Relaxed structures from a DFT study of an O vacancy near the interface of SiO2 on Ge(001)

They can include metastable forms and reference structures, such as a clean host or a free molecule. Learned potentials proposed many of the starting structures, and made any amorphous part.

A periodic cell (Ge192H8O141Si60, charge -2), relaxed in HSE06:
401
Lattice="11.3532 11.3532 0 -11.3532 11.3532 0 -0.0758 -0.4005 28.642" pbc="T T T"
O 0.046 5.692 0.37
O -5.709 11.203 0.397
O -0.004 17.046 0.4
Ge 4.929 10.362 0.623
Ge -1.492 10.079 0.66
Ge 9.764 10.157 0.701
Ge -4.399 6.823 0.794
Ge 6.878 6.924 0.83
Ge -1.048 4.384 0.889
Ge -1.056 15.721 0.91
Ge 3.648 3.679 1.069
Ge -6.841 10.034 1.07
Ge -4.651 12.452 1.062
Ge -9.369 13.195 1.127
Ge 7.664 13.478 1.055
Ge 3.735 14.984 1.094
Ge 1.192 6.792 1.15
Ge 2.087 13.121 1.159
Ge 1.156 18.133 1.171
Ge -2.923 16.847 2.137
Ge -2.899 5.438 2.179
Ge 5.496 8.477 2.2
Ge -0.132 8.574 2.178
Ge 3.069 11.151 2.249
Ge 8.308 11.374 2.243
Ge -0.199 19.93 2.155
Ge 0.03 2.714 2.328
Ge -5.688 8.306 2.318
Ge -2.888 11.26 2.28
Ge 5.607 13.997 2.331
Ge 0.108 14.06 2.292
Ge -8.507 11.282 2.386
Ge -5.88 14.078 2.379
Ge 2.754 16.786 2.424
Ge 2.736 5.46 2.459
Ge -1.53 7.035 3.573
Ge 1.41 9.887 3.594
Ge -1.546 18.377 3.587
Ge 4.227 6.969 3.681
Ge -4.247 9.761 3.715
Ge 7.045 9.767 3.654
Ge 9.88 12.624 3.67
Ge -1.431 12.682 3.657
Ge -4.31 15.481 3.653
Ge 6.991 15.491 3.702
Ge 4.196 18.283 3.728
Ge 1.313 21.188 3.658
Ge 4.267 12.597 3.811
Ge 1.319 4.11 3.881
Ge -7.131 12.622 3.886
Ge 1.342 15.463 3.882
Ge -0.128 5.631 5.113
Ge -2.855 8.368 5.148
Ge 2.753 8.398 5.058
Ge -0.016 11.24 5.08
Ge 11.301 11.252 5.13
Ge -2.888 14.069 5.084
Ge 8.472 14.085 5.089
Ge -5.714 16.904 5.104
Ge -0.126 16.973 5.1
Ge -2.905 19.741 5.104
Ge 2.744 19.748 5.079
Ge -5.678 11.173 5.175
Ge 5.683 11.18 5.164
Ge 2.823 14.024 5.195
Ge -8.578 14.05 5.247
Ge 5.651 16.922 5.163
Ge -1.509 4.175 6.528
Ge 1.349 7.002 6.526
Ge -7.174 9.781 6.535
Ge -1.433 9.818 6.523
Ge 4.187 9.786 6.517
Ge -4.272 12.637 6.548
Ge 7.083 12.642 6.54
Ge -1.508 15.523 6.52
Ge -4.309 18.32 6.531
Ge 1.335 18.339 6.535
Ge -1.469 21.148 6.524
Ge 1.345 1.276 6.601
Ge -4.304 6.988 6.569
Ge 1.361 12.638 6.563
Ge -7.119 15.495 6.567
Ge 4.227 15.482 6.569
Ge -0.076 2.751 7.945
Ge 2.775 5.563 7.946
Ge 5.601 8.368 7.934
Ge -0.068 14.093 7.925
Ge 2.774 16.905 7.947
Ge -2.906 5.557 7.99
Ge -5.748 8.383 7.96
Ge -0.049 8.403 7.984
Ge -8.577 11.205 7.98
Ge -2.865 11.216 7.958
Ge 2.775 11.202 7.959
Ge 8.477 11.217 7.957
Ge -5.714 14.052 7.973
Ge 5.646 14.051 7.973
Ge -2.914 16.906 7.974
Ge -0.065 19.751 7.982
Ge 7.017 9.794 9.345
Ge -1.466 12.67 9.346
Ge 9.881 12.664 9.35
Ge 1.367 4.132 9.375
Ge -1.482 6.976 9.404
Ge 4.2 6.965 9.37
Ge -4.33 9.808 9.361
Ge 1.36 9.822 9.409
Ge -7.148 12.624 9.384
Ge 4.2 12.623 9.371
Ge -4.309 15.478 9.399
Ge 1.359 15.48 9.371
Ge 7.042 15.481 9.403
Ge -1.49 18.318 9.399
Ge 4.195 18.315 9.373
Ge 1.351 21.166 9.41
Ge -0.074 -0.077 10.796
Ge 2.777 2.688 10.8
Ge -0.046 5.544 10.806
Ge 5.605 5.54 10.8
Ge -8.561 8.389 10.789
Ge -2.931 8.403 10.804
Ge 2.796 8.39 10.786
Ge 8.418 8.399 10.796
Ge -5.738 11.202 10.808
Ge 5.609 11.194 10.793
Ge -0.073 11.277 10.794
Ge -2.884 14.041 10.791
Ge 2.775 14.038 10.793
Ge 8.467 14.041 10.792
Ge -0.052 16.891 10.803
Ge 5.604 16.895 10.804
Ge -1.453 4.08 12.207
Ge 4.211 4.092 12.208
Ge -4.356 6.983 12.232
Ge 1.386 6.985 12.188
Ge 6.997 6.98 12.229
Ge -7.166 9.795 12.243
Ge 4.188 9.795 12.241
Ge -1.537 9.887 12.181
Ge 9.813 9.881 12.177
Ge -4.3 12.61 12.198
Ge 7.046 12.604 12.187
Ge -1.455 15.432 12.211
Ge 4.205 15.445 12.205
Ge 1.38 18.335 12.186
Ge 1.353 1.293 12.258
Ge 1.351 12.648 12.257
Ge -0.064 8.487 13.495
Ge -0.067 19.837 13.495
Ge -2.91 5.503 13.552
Ge 2.799 5.529 13.587
Ge -5.709 13.996 13.611
Ge 5.641 13.992 13.605
Ge -2.912 16.857 13.554
Ge 2.793 16.883 13.586
Ge -0.068 2.684 13.713
Ge -5.786 8.382 13.703
Ge 5.568 8.38 13.7
Ge -8.608 11.188 13.678
Ge -2.948 11.234 13.712
Ge 2.741 11.186 13.675
Ge 8.399 11.231 13.703
Ge -0.07 14.036 13.717
Ge -1.438 6.981 14.804
Ge -1.441 18.333 14.808
Ge -4.275 4.061 14.991
Ge -7.179 12.623 15.045
Ge 4.171 12.62 15.039
Ge -4.274 15.418 14.997
Ge 1.328 4.215 15.059
Ge 4.135 6.947 15.1
Ge 1.334 9.748 15.103
Ge -4.384 9.79 15.146
Ge 6.968 9.787 15.143
Ge 1.322 15.573 15.061
Ge 4.129 18.301 15.097
Ge 1.334 21.1 15.099
Ge -1.507 1.263 15.159
Ge -1.502 12.617 15.171
Ge 0.368 6.176 16.201
Ge 0.361 17.532 16.211
Ge 3.035 3.01 16.304
Ge 5.483 5.301 16.336
Ge 2.232 7.848 16.345
Ge -2.664 8.453 16.267
Ge 3.03 14.361 16.295
Ge 5.48 16.653 16.326
Ge 2.228 19.203 16.347
Ge -2.667 19.806 16.271
Ge -2.566 3.055 16.423
Ge -2.563 14.414 16.427
Ge -0.342 10.89 16.517
Ge 11.008 10.893 16.503
Ge -5.822 11.25 16.54
Ge 5.524 11.242 16.534
H -1.479 4.124 16.577
H -1.474 15.481 16.577
O -1.43 20.905 16.842
O 4.23 4.182 16.88
O -1.437 9.556 16.851
O 4.232 15.527 16.866
O -4.742 12.367 17.38
O 6.607 12.354 17.376
O 2.426 2.356 17.844
O -4.927 5.69 17.787
O -0.494 6.048 17.759
O -3.114 7.64 17.758
H 2.518 8.178 17.809
O -6.752 10.444 17.841
O 4.591 10.435 17.833
O 2.414 13.707 17.833
O -4.918 17.039 17.796
O -0.502 17.415 17.771
O -3.115 19.001 17.767
H 2.521 19.537 17.809
O -2.994 2.713 18.116
O 5.677 8.086 18.144
O -2.992 14.08 18.121
O -0.046 -0.036 18.206
O -5.671 8.094 18.155
O -0.042 11.303 18.223
Si -4.44 7.078 18.461
Si 6.913 7.079 18.466
Si -4.317 13.308 18.623
Si 7.033 13.297 18.618
O 1.236 4.503 18.777
O 1.223 15.857 18.761
Si -6.187 9.399 18.945
Si 5.157 9.388 18.937
O -5.474 14.347 19.013
O 5.877 14.341 18.997
Si 2.22 3.288 19.14
Si 2.211 14.645 19.125
Si 0.123 5.594 19.174
Si 0.123 16.952 19.181
O -2.401 10.611 19.337
O 8.953 10.607 19.312
Si -0.8 10.742 19.543
Si 10.554 10.74 19.52
O 3.564 15.346 19.615
O 3.571 3.979 19.652
O -4.937 10.008 19.737
O 6.41 9.999 19.724
O 0.786 6.882 19.896
O 0.8 18.235 19.902
O -0.306 20.609 19.915
O -7.297 8.928 20
O 4.045 8.906 19.986
O -0.321 9.259 19.957
O -4.074 12.465 19.971
O 7.275 12.451 19.966
O -0.997 4.925 20.106
O -4.096 7.007 20.061
O 7.245 7.016 20.069
Si 5.053 15.111 20.125
O -0.984 16.28 20.127
Si -3.715 10.917 20.21
Si 7.64 10.9 20.193
Si -6.29 15.104 20.156
O 1.657 2.408 20.372
O 1.652 13.774 20.366
O -5.749 16.559 20.511
O 5.596 16.564 20.486
O -0.501 0.389 20.751
Si 0.483 8.182 20.808
O -0.505 11.763 20.759
Si 0.493 19.549 20.792
O -1.802 2.634 21.194
Si -4.477 5.877 21.168
O -1.816 14.002 21.229
Si -4.475 17.244 21.185
Si -1.793 4.244 21.322
O -3.301 4.787 21.29
O 1.852 8.879 21.317
Si -1.786 15.614 21.349
O -3.287 16.168 21.311
O 1.855 20.254 21.31
Si -7.959 8.427 21.376
Si 3.39 8.398 21.365
O 3.359 6.774 21.48
O 5.037 14.318 21.532
O 3.367 18.156 21.492
O -6.288 14.309 21.565
O 7.902 10.606 21.75
O -3.476 10.645 21.774
O 1.685 15.922 21.837
Si -0.914 1.458 21.878
Si 1.624 2.905 21.915
O 1.684 4.549 21.855
Si -0.92 12.822 21.894
Si 1.615 14.278 21.906
O -0.283 7.657 22.14
O -0.283 19.046 22.127
Si 2.675 5.694 22.486
Si 2.671 17.066 22.478
O 0.356 2.175 22.564
O -7.183 9.103 22.622
O 4.177 9.064 22.605
O 0.351 13.55 22.565
O -1.058 4.603 22.718
O -4.872 6.39 22.661
O 6.485 6.403 22.678
O -1.047 15.979 22.744
O -8.486 13.792 22.817
O 2.854 13.812 22.811
Si -7.108 14.624 22.926
Si 4.233 14.642 22.898
Si 8.185 11.398 23.13
O -1.684 12.033 23.08
O 9.659 12.037 23.063
O 3.876 16.207 23.146
O 3.879 4.837 23.158
Si -3.167 11.412 23.162
O 7.144 12.618 23.295
O -4.179 12.647 23.387
O 1.783 6.575 23.504
O 4.797 11.501 23.496
O 1.772 17.941 23.496
Si 0.371 7.381 23.604
O -6.501 11.513 23.575
Si 0.373 18.77 23.589
Si -7.01 10.028 23.941
Si 4.331 10.01 23.91
O -3.024 5.373 24.134
Si 5.774 12.613 24.141
O -6.236 14.086 24.147
O 5.122 14.085 24.094
Si -1.45 5.119 24.193
Si -4.306 6.318 24.191
Si -5.547 12.634 24.237
Si -1.438 16.519 24.213
O -3.018 16.738 24.156
Si -4.297 17.69 24.208
O 0.607 8.822 24.275
O 7.982 10.366 24.344
O 0.637 20.207 24.258
O -3.382 10.355 24.355
O -0.642 6.487 24.48
O -0.655 17.906 24.472
O -3.85 7.805 24.578
O 7.518 7.824 24.584
O 2.898 10.143 24.619
O -8.449 10.204 24.63
O -5.862 9.412 24.912
O 5.499 9.432 24.876
Si -4.264 9.252 25.141
Si 7.091 9.273 25.135
Si -9.724 9.518 25.332
Si 1.622 9.475 25.341
O -1.183 4.048 25.37
O -5.229 5.698 25.387
O -1.133 15.493 25.422
O -5.22 17.083 25.409
O 6.07 12.323 25.693
O -5.244 12.366 25.804
O -3.041 13.789 26.084
O -10.561 10.59 26.212
O 0.822 10.579 26.216
O 8.292 13.693 26.166
O 2.157 8.282 26.282
O 2.208 19.691 26.268
Si -2.162 3.622 26.597
H -1.716 7.935 26.626
Si -2.145 15.04 26.609
O -3.835 9.318 26.703
O 7.489 9.345 26.704
Si 6.807 13.317 26.738
H -1.726 19.353 26.656
Si -4.826 4.924 26.783
Si -4.465 13.41 26.773
O 6 14.743 26.802
O -5.334 14.789 26.842
Si -4.816 16.331 26.817
O -3.198 4.851 26.907
O -3.186 16.26 26.935
Si -2.702 8.513 27.564
Si 8.621 8.556 27.589
Si -10.57 10.862 27.817
Si 0.845 10.859 27.821
O -1.342 3.267 27.924
Si 2.527 8.388 27.857
Si 2.43 19.716 27.864
O 4.031 8.888 28.032
O -1.401 14.601 27.957
O -5.402 5.687 28.094
O 5.935 5.716 28.122
O -9.709 12.198 28.098
O 1.673 12.212 28.101
O 6.852 12.534 28.119
O -7.422 8.813 28.224
O -4.154 12.811 28.218
H 3.922 3.627 28.271
H 3.911 14.983 28.287
O 2.056 18.276 28.437
O 2.207 6.962 28.517
O -3.338 7.399 28.517
O -9.906 9.518 28.485
O 1.526 9.526 28.49
O -0.593 10.986 28.544
O 10.709 11.017 28.541
O -3.364 18.773 28.517
